Calculations on the reaction RuCp2* + O* → Ru(Cp)* + cyclo[CH(O)CHCHCHCH]* on Ru(0001) precovered with 5.0 O per nm² (periodic surface cell of 1.59 square nanometres) with rev-vdW-DF2 (remark: this method missed its lab check on clean surfaces' barriers; a lower path, on which other bonds change too, may exist; the barrier may be too low, as DFT didn't follow the whole path; the clean surface's value is doubtful; only an estimate, as no saddle converged; the clean surface's cell may differ in width) yield a ΔE_a,app (covered − clean), with gas-phase reference states of 1.32 eV.
Calculations on the decomposition of HCOOH* to COOH* + H* on the (110) surface of molybdenum precovered with ethylbenzene at 1.7 molecules per square nanometer (1.75 nm² cell, PhEt: ethylbenzene) with r2SCAN+rVV10//rev-vdW-DF2 (remark: the same calculation in rev-vdW-DF2 missed its lab check on clean surfaces' barriers; the barrier may be too high, as the path starts above the reactants' lowest state; the search may have missed a lower arrangement of the layer; the clean surface's cell may differ in width) yield a ΔE_a,app (covered − clean), with gas-phase reference states of -0.01 eV.